| Compound | System | Method | Remark | Arrhenius activation energy of the reaction from the adsorbed state at 250 °C [eV] | log10(k/s⁻¹) from the adsorbed state at 250 °C |
|---|---|---|---|---|---|
| a-SiO₂ (4.1 OH/nm²) | reaction O-H* + Si(NCO)4 → O-Si(NCO)3* + HNCO, 1.45 nm² cell, gas at 10 Pa | transition-state theory on ωB97M-V//r2SCAN+rVV10 | r2SCAN+rVV10 missed its lab check on sticking probabilities; one patch of a glass that a learned potential made; the adsorbed and transition states count from slightly different forms of the surface; the slab has a lower form | 1.41 | -1.5 |